Within HSE06, a TiRuO4(010) slab (Cmmm) (13.2 Å film) is found to have a largest on-site spin moment of 1.151 μ_B.